Simulation summary

InGa₆N₇ in R3m, No. 160 was studied in r2SCAN, where its average electron effective mass equals 0.15 m₀.
Within rev-vdW-DF2, SnGeS2Se2 in Cm (+1% biaxial strain in the (100) plane) (remark: doubtful) is found to have an average electron effective mass of 0.31 m₀.
MgIn2GeN4 in I-42m was studied in HSE06, where its average electron effective mass equals 0.17 m₀.
C₄Br₂F₆Te in C2/c, No. 15 (external pressure of 1.5 GPa) was studied in r2SCAN+rVV10, where its average electron effective mass equals 3.00 m₀.
Within HSE06+D3, WSSe in P3m1, No. 156 (+1.5% equibiaxial strain in (0001), other strain components zero) is found to have an average electron effective mass of 0.35 m₀.
Fr4Mg2Se3O in Cm was studied in r2SCAN, where its average electron effective mass equals 0.25 m₀.
NbReSe₄ in Pm, No. 6 was studied in r2SCAN+D3(BJ), where its average electron effective mass equals 0.70 m₀.
Al2SSe2 in I41md (at 1 GPa) was studied in HSE06, where its average electron effective mass equals 0.39 m₀.
Within r2SCAN, La₃CuHfS₇ in P6₃, No. 173 (remark: doubtful: it relaxed to a cell whose proportions differ from the given one's by over 8%) is found to have an average electron effective mass of 0.83 m₀.
Within PBEsol, Al₅As₃Se₃ in Pmm2, No. 25 (external pressure of 1 GPa) is found to have an average electron effective mass of 0.30 m₀.
Within mBJ, ordered Al₂Se₂Te₀.₅S₀.₅ in Pmm2, No. 25 ((100) plane strained biaxially by +3%) is found to have an average electron effective mass of 0.31 m₀.
Within SCAN+rVV10, Zr2SiGeO8 in I-4m2 (remark: doubtful) is found to have an average electron effective mass of 1.64 m₀.
Within HSE06+D3, TiAs₂O₆F₂ in P3̄m1, No. 164 (in the unit cell of TiP₂O₆F₂) is found to have an average electron effective mass of 0.95 m₀.
CdZn2HgS4 in I-4 (on the lattice of CdZn2HgSe4) was studied in HSE06, where its average electron effective mass equals 0.14 m₀.
2H-InAgO2 in P63/mmc was studied in PBEsol (remark: doubtful: the gap is so narrow that the bands may be inverted), where its average electron effective mass equals 0.30 m₀.
Within PBEsol, ordered Mg₀.₂₅Zn₀.₇₅Se₀.₂₅Te₀.₇₅ in R3m, No. 160 is found to have an average electron effective mass of 0.10 m₀.